Simulation summary

| Formula | Space group | System | Theory | Remark | Result | experiment |
|---|---|---|---|---|---|---|
| ZrCuCsS3 | Cmcm, no. 63 | - | r²SCAN+rVV10 | - | average volume per atom 23.6 A^3/atom | - |
| Ta4Sr5O15 | P-3m1, no. 164 | (01-12) face | r2SCAN | - | surface energy 1.14 J/m^2 | - |
| HfSc3O | P4/mmm, no. 123 | - | r²SCAN+rVV10 | - | net magnetic moment μ 0.00 μ_B/atom | - |
| Zn2Cu10Ca | Fmmm, no. 69 | - | r2SCAN | - | D_calc 7.73 g/cm^3; E_hull (compound itself excluded from the hull) 38 meV atom⁻¹; E_coh 3.44 eV/atom; N(E_F) 0.32 per eV per atom | - |
| Bi3InTa4O16 | P1 | (010) surface | r2SCAN | - | surface energy 1.00 J/m^2 | - |
| Ru2LaSi2 | I4/mmm, no. 139 | - | r2SCAN | - | modulus of elasticity in shear 79 GPa; Young's modulus E 197 GPa | - |
| Sr2FeC2N2 | Ibam, no. 72 | - | r2SCAN | - | D_calc 4.70 g/cm^3; E_hull (compound itself excluded from the hull) 9 meV atom⁻¹; E_coh 5.33 eV/atom | - |
| silver tetraiodomercurate | P-42m, no. 111 | - | r²SCAN+rVV10 | - | D_calc 5.98 g/cm^3; E_hull (compound itself excluded from the hull) 9 meV atom⁻¹; E_coh 2.13 eV/atom | Ag2HgI4 (I-4): density = 6.02 g/cm³ |
| silver thioarsenate | Pmn2_1, no. 31 | - | an optimally tuned hybrid (PBE-based, with a spin-orbit correction) | - | calculated difference between the minimum direct gap and the fundamental gap with the optimally tuned hybrid functional 0.00 eV | - |
| NiAuIn4 | P4/mmm | (101) surface, no spin | r2SCAN | - | surface energy 0.81 J/m^2 | - |
| ScYSrO4 | Pnma, no. 62 | - | HSE06 | - | calculated band gap E_g 5.16 eV | - |
| GaSi2O6 | P-1, no. 2 | - | r²SCAN+rVV10 | - | net magnetic moment μ 0.00 μ_B/atom | - |
| GaCdNd | P-62m, no. 189 | - | r2SCAN | 4f moments left out | net magnetic moment μ 0.00 μ_B/atom | - |
| defect chalcopyrite zinc indium telluride | - | - | HSE06 | - | smallest vertical energy difference, up to 5 eV, between the electron band and the next band near the conduction band edge in HSE06 0.23 eV | - |
| Zr2N | P4_2/mnm, no. 136 | - | r²SCAN, with independent particles | - | imaginary part of the film's refractive index at 365 nm 2.26; real part of the film's complex refractive index at 365 nm 2.38 | - |
| SnCdSbP | Cc, no. 9 | - | r²SCAN+rVV10 | - | modulus of elasticity in shear 25 GPa; Young's modulus E 65 GPa | - |